Computed values

With r²SCAN + one-dimensional multiphonon theory with HSE06 coupling, we obtain for Sn on Hf's site in monoclinic HfO2 (P21/c) (net spin 0 μB at charge 0 and 1 μB at charge -1) (remark: one charge is never the lowest (negative U); from an extrapolated curve; near or past the s-wave limit, so it only shows fast capture; such values missed their lab check badly, and real capture can be far faster) a direct multiphonon capture cross-section at 300 K (electron capture at charge 0) of 2e-14 cm².